{"compound": "BaSrCa4P4", "space_group": "C2/m", "method": "AM05", "volume per atom [Å^3/atom]": 29.3}